Simulation summary

Calculations on Ag_Ta in ε-TaN(10-11) (N termination, site depth 3.3 Å) with rev-vdW-DF2 yield an Ag height above the topmost atoms of the clean surface of -3.21 Å, an Ag offset from the lattice site of 0.12 Å, a closest silver–nitrogen contact distance of 2.17 Å, a closest silver–tantalum contact distance of 2.87 Å, an atoms-in-molecules (AIM) charge of silver of 0.17 e and a maximum host-atom displacement of 0.17 Å.